Computed values

TiCr2 in Fd-3m, dilute As solute
functional: DFT (r2SCAN)
E_sol(As_Cr): -1.47 eV
solution energy of As on the Cr site at saturation: 1.48 eV
relaxation volume of As on the Cr site: 2.2 Å3